DFT results

| Compound | Symmetry | Case | Functional | Result |
|---|---|---|---|---|
| Pd4CuIn5 | P3m1, trigonal | +1% (0001) biaxial strain | mBEEF | DOS within ~0.2 eV of EF 0.414 states/eV per atom |
| Zn2Hg2SSe3 | R3m, rhombohedral | - | mBJ | electron effective mass 0.13 m₀ |
| SrZn5Te6 | C2/m, monoclinic | - | r²SCAN | ΔHf -0.5 eV atom⁻¹ |
| Hg3ZnS2Se2 | Cmm2, orthorhombic | -3% axial strain in the [100] direction | r²SCANh | theoretical smallest valence-to-conduction band gap at the same k-point 0.532 eV |